Computed values

cristobalite-like GeSe2 [I-42d], Er on Ge's site, with chemical potentials relative to the elements of 0 eV for Er and 0 eV for Ge by r2SCAN+rVV10 with HSE06 band edges (remark: not converged with the cell's size; the guest's 4f shell is frozen; not checked against measurements) -> formation energy in the +1 charge state with the Fermi level at the valence band maximum -2.69 eV, formation energy in the -1 charge state with the Fermi level at the valence band maximum -1.61 eV, energy of defect formation with the Fermi level at the gap centre -2.80 eV
a single Hf adatom at a close-packed step of Ni(100) by r2SCAN+rVV10 (remark: the adatom is metastable, as it's lower once it enters or rearranges the surface) -> E(step foot) − E(terrace) -0.623 eV
amorphous ternary oxide containing indium and gallium in a mole ratio of 3 to 1, Ga atom (bonded to 5 O; 3.44 Å from the defect) at interstitial H (charge -1; as a hydroxyl; nearest metals Ga at 2.3 Å, Ga at 2.4 Å, In at 2.8 Å, In at 3.0 Å and In at 3.1 Å) by HSE06 on r2SCAN geometries (remark: such values missed their lab check; a learned potential made the glass; it may ionize in a larger cell; metals trap two of the electrons, and in HSE06 such forms are almost never as stable as charge +1) -> ⁷¹Ga NMR quadrupolar coupling parameter C_Q 11.7 MHz
reaction Ru(EtCp)2* → Ru(cyclo[C(CH2CH3)CCHCHCH])(EtCp)* + H* on Ru(10-15) precovered with 11.8 H per nm², A = 1.69 nm² by harmonic transition-state theory on RPBE//rev-vdW-DF2 (remark: an adsorbate's ring lies on the surface, and has nearly left its metal; an adsorbed state may be short-lived; may be too fast, as any rise to the separated fragments isn't counted; the reactant is unbound in this method, so this means little) -> log10(k1/s⁻¹), forward step, T = 200 °C 2.3, log10(k1/s⁻¹), forward step, T = 300 °C 4.3, log10(k1/s⁻¹), forward step, T = 400 °C 5.7
amorphous Ga-Zn oxide (Ga:Zn = 2:1), O atom (bonded to 2 Ga and 2 Zn; 3.64 Å from the defect) at interstitial H (charge -1; as H on metal; nearest metals Ga at 1.6 Å, Zn at 2.1 Å, Zn at 2.8 Å, Ga at 2.9 Å and Zn at 3.5 Å) by DFT-r2SCAN (remark: such values missed their lab check; a learned potential made the glass; usually not the lowest form at this charge; includes a lasting rearrangement of the glass) -> C_Q(¹⁷O) 3.13 MHz, EFG asymmetry parameter η 0.79
cubic GaAs, H_i–O_As, charge 0, C3v symmetry, local vibrational mode: the 3rd highest of 4, shared by the defect's O and H, 2-fold degenerate by PBEsol at r2SCAN's lattice (remark: the cell may be too small) -> harmonic mode frequency ω (64-site supercell, Brillouin zone sampled at one point) 394 cm^-1
hydroxylated (-111) surface of monoclinic HfO2, bearing 2.3 terminal and 2.3 bridging OH groups per square nanometre, reaction O-H* + Fe(iPr-amd)2 → O-Fe(iPr-amd)* + HiPr-amd (first ligand exchange; iPr-amd = N,N'-diisopropylacetamidinato), surface supercell of 1.31 nm² by HSE06-D3(BJ)//r2SCAN+rVV10 (remark: r2SCAN+rVV10 missed its lab check on barriers) -> overall barrier height, largest energy difference between any state and a later, higher one, counting desorption 1.38 eV
β-Si3N4(0001) with 6.0 Si-H and 6.0 NH per 100 Å², etch step (*N)2(*NH)SiH + HF(g) + HF(g) → (*N)(*NH)SiHF + *NH + HF(g) (HF breaking the Si-N back bond (to *N), with a second HF as the proton's relay), in-plane cell area of 1.50 nm² by rev-vdW-DF2//r2SCAN+rVV10 (remark: not checked against measurements) -> co-adsorption energy of the two reactant molecules (negative if bound) -0.98 eV, E(separated products) − E(separated reactants) 0.08 eV, reaction energy from separated reactants to separated products at the most favorable site found -0.39 eV, ΔE (separated reactants → adsorbed products) -0.27 eV
Ir(111) (clean surface), Ta atom (bonded to 5 F, and to Ir of the surface) of intact adsorbed TaF5, surface coverage 0.98 nm⁻² by r2SCAN on r2SCAN+rVV10 geometries -> Ta Bader charge (ground state) 2.95 e, Bader atomic charge q(Ta) in the core-hole final state, hole charge counted 2.64 e, ΔN_Bader of the adsorbate (core-hole state minus ground state, overestimates charge transfer) 1.00
amorphous ternary oxide containing gallium and zinc in a mole ratio of 1 to 1, Ga atom (bonded to 5 O; 3.37 Å from the defect) at interstitial H (charge +1; as a hydroxyl; nearest metals Zn at 2.5 Å, Ga at 2.5 Å, Zn at 2.5 Å, Zn at 2.6 Å and Ga at 2.8 Å) by HSE06 on r2SCAN geometries (remark: such values missed their lab check; a learned potential made the glass; includes a lasting rearrangement of the glass) -> ⁷¹Ga NMR quadrupolar coupling parameter C_Q 11.2 MHz
beta-Ga2O3, Be_Ga defect, tetrahedral gallium position, defect charge +1 by DFT-r2SCAN -> on-site force constant of Be along the softest direction 7.4 eV/Å², intermediate principal on-site spring constant k_mid of beryllium 19.4 eV/Å², largest eigenvalue of the on-site force-constant matrix of Be 20.0 eV/Å²
amorphous ternary oxide containing indium and zinc in a mole ratio of 5 to 1, In atom (bonded to 6 O; 2.97 Å from the defect) at interstitial H (charge +1; as a hydroxyl; nearest metals Zn at 2.4 Å, In at 2.6 Å, In at 2.7 Å, In at 2.8 Å and Zn at 2.8 Å) by DFT-r2SCAN (remark: such values missed their lab check, which had only other elements; a learned potential made the glass; the sign means little, as η is near 1) -> quadrupole coupling constant C_Q of ¹¹⁵In 112 MHz, EFG asymmetry parameter η 0.95
gaseous Fe(CO)4(NMe3)⁺, doublet, cation of: tetracarbonyl(trimethylamine)iron by ωB97X-D3(BJ) -> Hirshfeld charge q(Fe) 0.06 e, minimum Hirshfeld charge on a single CO ligand 0.12 e, max. signed Hirshfeld charge on one CO ligand 0.15 e, Hirshfeld charge on the NMe3 ligand 0.40 e, spin population (Hirshfeld) of the iron atom 0.91, lowest Hirshfeld ligand spin population ρs(CO) 0.00
cubic Sc2O3 [Ia-3], V_Sc defect, 6-fold O-coordinated Sc site, mean distance 2.12 Å, total magnetic moment 1 μB for q = 0 and 0 μB for q = -1 by DFT-HSE06 (remark: one charge is never the lowest (negative U); such values missed their lab check) -> lattice relaxation energy in charge state 0, starting from the relaxed structure of charge state -1 1.47 eV, Huang–Rhys factor in charge state 0, starting from the geometry of charge state -1 28, effective vibrational quantum ħΩ at charge 0 along the generalized coordinate Q between charge states 0 and -1 49 meV, lattice relaxation energy in charge state -1, starting from the relaxed structure of charge state 0 1.58 eV, Huang–Rhys factor in charge state -1, starting from the geometry of charge state 0 30, effective vibrational quantum ħΩ at charge -1 along the generalized coordinate Q between charge states 0 and -1 48 meV
MoSi2 [I4/mmm], Pd_Mo defect by optB86b-vdW on r2SCAN geometries (remark: not checked against measurements; may not be converged with the cell's size) -> solution energy of Pd relative to bulk Pd and bulk Mo 2.03 eV
wurtzite ZnO [P63mc], Tc on Zn's site, charge +3, spin 1, about C3v symmetry, nucleus: Zn with 4 O at 1.90 to 2.24 Å, 3.11 Å from the atom with the most spin, mean of 3 alike by DFT-HSE06 -> CQ(⁶⁷Zn) 45.6 MHz, EFG asymmetry parameter η 0.25, Voronoi spin population of the atom 0.008 electrons, atomic s spin population ρs (PAW sphere) 0.003 electrons, p-projected spin magnetization within the atom's PAW sphere 0.003 electrons, d-orbital spin population in the atom's PAW sphere 0.002 electrons
aqueous-phase reaction between NH2OH and SiH(OH)(SiH3)2 forming SiH(OH)(ONH2)(SiH3) and SiH4, in pure water, 1 M undissociated molecules, continuum solvation only by LC-ωPBE-D3(BJ)/SMD//B3LYP-D4 (remark: checked against only a few measurements) -> Gibbs free energy of reaction at 25 °C -85.9 kJ/mol
amorphous 3:1:1 indium-gallium-zinc oxide, O atom (bonded to 2 In, 1 Ga and 1 Zn at 1.98 to 2.23 Å), non-defective cell, melt-quench realization 7 by DFT-r2SCAN (remark: such values missed their lab check; a learned potential made the glass) -> C_Q(¹⁷O) -3.53 MHz, EFG asymmetry parameter η 0.64
reaction Ni(tmeda)Cl2(g) + 11 AlH(CH3)2(g) → NiAl3(s) + 6 Al(CH3)3(g) + 2 Al(CH3)2Cl(g) + tmeda(g) + 11/2 H2(g), tmeda: tetramethylethylenediamine by RPBE//rev-vdW-DF2 (remark: this method missed its lab check, putting depositions too far uphill) -> reaction energy (electronic) -8.11 eV, thermodynamic driving force as ΔG of reaction at 200 °C, each gas at 1 bar -8.63 eV, thermodynamic driving force as ΔG of reaction at 300 °C, each gas at 1 bar -8.77 eV, thermodynamic driving force as ΔG of reaction at 400 °C, each gas at 1 bar -8.90 eV
the gas-phase protolysis IrClF5 + HCl → IrCl2F4 + HF by PBE0-D3(BJ)//ωB97X-D3(BJ) (remark: the same calculation in ωB97M-V missed its lab check on activation energies; one step's saddle wasn't found in DFT; strong spin-orbit coupling is left out) -> enthalpy of TS 2 of 2 at 298 K relative to the separated reactants, quartet surface 87.5 kJ/mol
outward diffusion of B at the Al-terminated NiAl(100) surface, 1.5 B atoms/nm², from its most stable site 2.15 to 4.3 Å deep to that up to 2.15 Å deep by BEEF-vdW on rescaled rev-vdW-DF2 geometries (remark: not checked against measurements; run without spin, though it may be magnetic; a lower route may have been missed) -> ZPE-uncorrected overall barrier 0.23 eV
hydroxylated (111)-oriented slab of bixbyite In2O3 with 3.4 bridged OH groups per nm², surface In atom (bonded to 5 O, and to Br of the adsorbate; 1.6 Å below the adsorbate-free surface's top heavy atom) beside reacted HBr (split into Br (on In) and H (on O)), surface coverage 0.56 nm⁻² by HSE06 ΔSCF on r2SCAN+rVV10 geometries (remark: its lab check passed, but had no case like this; other products may be lower) -> ΔBE(In 3d5/2) vs. the substrate peak 0.64 eV
bare AlN(10-10), ordered monolayer of the alcohol C10H5F17O (R-OH → RO* + H*, R = 1H,1H,2H,2H-perfluorodecyl, H* on a surface anion), 3.24 molecules per nm², 1 per cell by BEEF-vdW on rev-vdW-DF2 geometries (remark: not checked against measurements) -> energy change per molecule on reaction of the gas with the uncoated surface (negative if energy is released) -3.88 eV
ordered Hf0.5Zr0.5O2 [Pc], O_i–Ta_Hf, polar orthorhombic phase, Hf and Zr in alternate (001) planes, charge -2, spin 1/2, about C1 symmetry, nucleus: O with 1 Ta at 2.00 Å, 1 Zr at 2.10 Å, 2 Hf at 2.13 to 2.76 Å and 1 O at 2.27 Å, part of the defect, 2.0 Å from the atom with the most spin by DFT-HSE06 -> ¹⁷O isotropic hyperfine coupling constant 1.09 MHz, ¹⁷O anisotropic HFCC A_aniso (A∥ = A_iso + 2A_aniso) -3.71 MHz, nuclear quadrupole coupling constant of ¹⁷O -1.95 MHz, EFG asymmetry parameter η 0.29, Voronoi spin population of the atom 0.029 electrons, p-projected spin magnetization within the atom's PAW sphere 0.005 electrons